{"compound": "monoclinic Co₃Si₃Ge", "space_group": "Cm, monoclinic", "method": "SevenNet-0 (machine-learned potential)", "bulk modulus K [GPa]": 155}
{"compound": "MgNi2Si2", "space_group": "I4/mmm", "system": "(100) surface, 11.4 Å film", "method": "DFT-r2SCAN", "work function φ [eV]": 4.6}
{"compound": "BaSi4O9", "space_group": "P-6c2", "system": "Mn substituting for Si (6-fold site), 1 in 8", "method": "r2SCAN+rVV10", "calculated widest gap in the density of states around EF [eV]": 3.041, "calculated gap between the highest occupied and lowest unoccupied levels [eV]": 3.041}
{"compound": "trigonal Ni₇Au₂", "space_group": "P-31m, trigonal", "system": "Pt_Ni center (next to 6 Au and 6 Ni), sublattice concentration 1/21", "method": "OFR2", "remark": "doubtful: it includes the strain energy of another functional's geometry", "energy of substitution [eV]": 0.1}
{"compound": "tetragonal Rb(001) surface", "space_group": "I4/mmm, tetragonal", "system": "film thickness 21.3 Å", "method": "HISS", "average DOS within approximately ±0.2 eV of the Fermi level [states/eV per atom]": 0.907}
{"compound": "YRu2Zn2C", "space_group": "P4/mmm", "method": "DFT-PBEsol", "bulk modulus K [GPa]": 176}
{"compound": "ScZr2Zn3", "space_group": "P4/mmm", "method": "HISS", "average DOS within approximately ±0.4 eV of the Fermi level [states/eV per atom]": 0.485}
{"compound": "monoclinic BaSrPd₂Te₂", "space_group": "Pc, monoclinic", "method": "DFT-HSE06", "E_form [eV per atom]": -1.4}
{"compound": "alpha2-Ti₃Al", "system": "Pd_Al center, sublattice concentration 1/6", "method": "DFT-r2SCAN", "energy of substitution [eV]": 0.7}
{"compound": "orthorhombic Nb₃Ru(010) surface", "space_group": "Immm, orthorhombic", "system": "film thickness 9.0 Å", "method": "DFT-r2SCAN", "nearest-neighbor distance averaged over all atoms [angstrom]": 2.703, "slab thickness between the outermost nuclei [angstrom]": 6.805, "closest atom–atom distance [angstrom]": 2.583}
{"compound": "monoclinic CoCu₂Al₈(001) surface", "space_group": "C2/m, monoclinic", "system": "film thickness 9.9 Å", "method": "DFT-HSE06", "work function φ [eV]": 4.0}
{"compound": "rhombohedral CaTiO₃(10-11) surface", "space_group": "R-3, rhombohedral", "system": "film thickness 8.7 Å", "method": "DFT-HSE06", "ionisation energy [eV]": 5.8}
{"compound": "tetragonal Co₂NiAl(100) surface", "space_group": "I-4m2, tetragonal", "system": "film thickness 3.6 Å", "method": "PBEsol+SOC", "average DOS within approximately ±0.2 eV of the Fermi level [states/eV per atom]": 1.272, "maximum local spin moment [μ_B]": 1.597, "largest magnitude of the atomic orbital moment μL [μ_B]": 0.067}
{"compound": "tetragonal Ni₈AgCu₃Sn₄", "space_group": "P4/mmm, tetragonal", "system": "Sb_Sn center (next to 4 Ag, 2 Cu and 8 Ni), sublattice concentration 1/8", "method": "DFT-r2SCAN", "average DOS within approximately ±0.4 eV of the Fermi level [states/eV per atom]": 0.531}
{"compound": "Si4GeSn3", "space_group": "Pmm2", "system": "Ga substituting for Si (site 3 of 3), 1 in 16", "method": "optPBE-vdW", "remark": "doubtful: it includes the strain energy of another functional's geometry", "energy of substitution [eV]": -0.1}
{"compound": "tetragonal Hf₄CuZn₃", "space_group": "P4/mmm, tetragonal", "system": "Cu_Hf[0] center (14-fold site), 32-atom supercell, referenced to the pure elements", "method": "DFT-r2SCAN", "defect formation enthalpy ΔHf [eV]": 0.6}